Simulation summary

monoclinic Ga6AlN2As5 (space group No. 8)
functional: r²SCAN
conduction-band effective mass: 0.07 m_e

MgSn2Se3 (space group C2/m), C2/m order
functional: r²SCAN
conduction-band effective mass: 0.23 m_e